Computed values

r2SCAN+rVV10 predicts that amorphous Si₀.₆₈Ca₀.₂₅Zr₀.₀₇O₁.₆₂₂N₀.₀₈₅ (remark: a learned potential made the glass) has a density ρ of 2.773 g/cc, a tensile modulus of 68.979 GPa, an average cation coordination number of 4.554, a mean bond length ⟨d⟩ of 1.910 Å and a formation energy per atom (E_form) of -3.004 eV atom⁻¹.
r2SCAN+rVV10 gives amorphous (Ga₂O₃)₀.₃₇₈(In₂O₃)₀.₃₀₃(SnO₂)₀.₁₈₅(ZnO)₀.₁₃₄ (remark: a learned potential made the glass) a density ρ of 6.11 g/cc.